Calculated properties

K2AgAuS2 (C2/m)
functional: r2SCAN+rVV10
electron effective mass along a direction 9° from the reciprocal axis c*: 0.33 m0
electron m* at 9° relative to the a axis: 0.42 m0
effective mass of electrons along the crystallographic b axis: 0.98 m0

AgAu3Zn6 (P21/m)
functional: r²SCAN
density of states at the Fermi level: 0.24 per eV per atom

CrCm6Si2S14 (P3)
functional: r²SCAN
maximum sphere-projected spin moment: 6.70 μ_B

LiEu2(CN2)Br3 (Fd-3m)
functional: r²SCAN
site-resolved magnetic moment (Eu): 6.78 μ_B

Ba6Bi2PS (P21/c)
functional: r2SCAN+rVV10
formation energy per atom: -1.38 eV per atom

Ti2Ni2Cu3 (C2/m)
functional: r²SCAN
remark: metallic, and in good metals electrons carry most of the heat
K/G: 2.79
compressional wave velocity: 5.72 km/s
transverse speed of sound: 2.82 km/s
average sound velocity: 3.16 km/s
Debye characteristic temperature: 407 K
minimum lattice thermal conductivity κ_min: 1.2 W m-1 K-1

Ta2NbW (Fm-3m)
functional: r²SCAN
Ta 5d electron count per atom (filled states): 4.0
occupied Ta 5d band center relative to the Fermi level: -1.86 eV
Nb 4d electron count per atom (filled states): 4.3
occupied Nb 4d band center relative to the Fermi level: -1.81 eV
W 5d electron count per atom (filled states): 5.0
occupied W 5d band center relative to the Fermi level: -1.92 eV

Mg6Pd2Ga (Immm)
functional: r²SCAN
perceptual lightness L*: 91
CIE 1976 a* coordinate: 0.00
CIELAB b*: 4
C*ab: 4

Cs2CdI3Cl (Immm)
functional: r2SCAN+rVV10 shifted to the HSE06 gap
direct absorption onset at α = 1 μm⁻¹: 3.16 eV
theoretical excess of the optical onset over the energy gap: 0.33 eV
direct absorption onset at α = 10 μm⁻¹: 4.02 eV
direct-transition absorption coefficient α(589 nm): 0.00 per μm
theoretical maximum power conversion efficiency of a 0.5 μm thick solar cell from direct absorption: 2.7 %

Ca2W2N5 (C2/m)
functional: r²SCAN
remark: metallic, and in good metals electrons carry most of the heat
K/G: 2.50
compressional wave velocity: 5.57 km/s
transverse speed of sound: 2.84 km/s
average sound velocity: 3.19 km/s
Debye characteristic temperature: 389 K
minimum lattice thermal conductivity κ_min: 1.1 W m-1 K-1

HfZr2NiAu2Al3 (Amm2)
functional: r²SCAN
Au 5d electron count per atom (filled states): 9.4
occupied Au 5d band center relative to the Fermi level: -5.83 eV
Al 3p electron count per atom (filled states): 2.5
occupied Al 3p band center relative to the Fermi level: -3.31 eV

Cu2AuZn3 (Cmmm)
functional: r²SCAN
formation energy per atom: -0.14 eV per atom